Crystal	Symmetry	System	Method	Remark	Result
Mo4Nb	-	(010)-cut slab, film thickness ~9 Å, {110}-oriented with respect to the parent cubic axes, Re in place of the outermost Mo	SG4	-	density of states within about 0.2 eV of the Fermi level 0.860 states/eV per atom
Ga4PdPtSc2(010) surface	Amm2, No. 38	film thickness 6.3 Å	DFT (r2SCAN)	-	density of states within about 0.2 eV of the Fermi level 0.679 states/eV per atom
Pd2Pt8Rh(001) surface	C2/m, No. 12	film thickness 17.8 Å	optPBE-vdW	-	density of states within about 0.2 eV of the Fermi level 1.840 states/eV per atom
NiMn2Cr(110) surface	P4/mmm, No. 123	film thickness 8.2 Å	optB88-vdW	doubtful	density of states within about 0.2 eV of the Fermi level 0.724 states/eV per atom; spin polarisation near the Fermi level -33.08 %; largest spin moment on one atom 3.065 μB
SnInZn(110) surface	F-43m, No. 216	film thickness 18.6 Å	DFT-PBEsol	-	density of states within about 0.2 eV of the Fermi level 0.452 states/eV per atom
Pd7LaAs2	I4/mmm, No. 139	-	DFT (r2SCAN)	-	density of states within about 0.2 eV of the Fermi level 0.421 states/eV per atom
Sn3In8(110) surface	C2/m, No. 12	film thickness 13.0 Å	HISS	doubtful	density of states within about 0.2 eV of the Fermi level 0.383 states/eV per atom
ReMo2WSe8	Pm, No. 6	2D sheet, 2L	optB86b-vdW	-	density of states within about 0.2 eV of the Fermi level 0.522 states/eV per atom
Zr2CSi	Pmn21, No. 31	-	DFT (r2SCAN)	-	density of states within about 0.2 eV of the Fermi level 0.318 states/eV per atom
γ-zirconium monohydride	P42/mmc, No. 131	-	DFT-PBEsol	-	density of states within about 0.2 eV of the Fermi level 0.549 states/eV per atom
V4Al3	I4/mmm	(100) surface, 7.8 Å film	hybrid DFT (HSE06)	-	density of states within about 0.2 eV of the Fermi level 0.484 states/eV per atom
Zr2VN2	C2/m	(110) surface, 16.4 Å film	DFT-PBEsol	-	density of states within about 0.2 eV of the Fermi level 0.523 states/eV per atom
Mg3Si2(100) surface	P43212, No. 96	film thickness 5.2 Å	DFT-PBEsol	-	density of states within about 0.2 eV of the Fermi level 0.329 states/eV per atom
Al3MnY3Si2(10-10) surface	P-62m, No. 189	film thickness 17.7 Å	HSE03	not the ground state	density of states within about 0.2 eV of the Fermi level 0.383 states/eV per atom; spin polarisation near the Fermi level -9.36 %; largest spin moment on one atom 3.647 μB
SnIn2Au3(010) surface	P21/m, No. 11	film thickness 5.8 Å	MS-B86bl	-	density of states within about 0.2 eV of the Fermi level 0.380 states/eV per atom
Ni2CoMo3Si3	Imm2, No. 44	-	DFT (r2SCAN)	-	density of states within about 0.2 eV of the Fermi level 0.796 states/eV per atom
GaTi2C MAX phase(10-10) surface	-	film thickness 13.2 Å	hybrid DFT (HSE06)	-	density of states within about 0.2 eV of the Fermi level 0.358 states/eV per atom
MoWC2(100) surface	Imm2, No. 44	film thickness 5.8 Å	DFT (r2SCAN)	-	density of states within about 0.2 eV of the Fermi level 0.511 states/eV per atom
AuIr2Y3Mg3	P-62m, No. 189	-	hybrid DFT (HSE06)	-	density of states within about 0.2 eV of the Fermi level 0.499 states/eV per atom
BaLaAu4	I-4m2	(100) surface, 4.2 Å film	DFT (r2SCAN)	-	density of states within about 0.2 eV of the Fermi level 0.594 states/eV per atom
NbRuCu	I4mm	-	r²SCAN+D3(BJ)-ATM	-	density of states within about 0.2 eV of the Fermi level 0.618 states/eV per atom; mean Fermi velocity 2.104 10⁵ m/s
HfPo(10-10) surface	P63/mmc, No. 194	film thickness 9.6 Å	r²SCAN+SOC	-	density of states within about 0.2 eV of the Fermi level 0.725 states/eV per atom
Al2FeMn(110) surface	Cmcm, No. 63	film thickness 8.1 Å	DFT-PBEsol	-	density of states within about 0.2 eV of the Fermi level 0.731 states/eV per atom; spin polarisation near the Fermi level -40.24 %; largest spin moment on one atom 2.835 μB
Ti2HfSb(001) surface	Cmcm, No. 63	film thickness 7.8 Å	DFT-PBEsol	-	density of states within about 0.2 eV of the Fermi level 1.370 states/eV per atom